| Formula | Space group | Theory | Remark | E<sub>mix</sub> (ref. Ti<sub>5</sub>Tl<sub>3</sub> and Ta<sub>5</sub>Tl<sub>3</sub>, both Cmmm) [meV atom⁻¹] |
|---|---|---|---|---|
| Ta4TiTl3 | Cmmm | DFT-PBEsol | doubtful: the cell and its end members may not have kept one structure | 19.33 |
| Ta<sub>3</sub>Ti<sub>2</sub>Tl<sub>3</sub> | Amm2 | DFT-r2SCAN | doubtful: it includes the strain energy of another functional's geometry | 38.84 |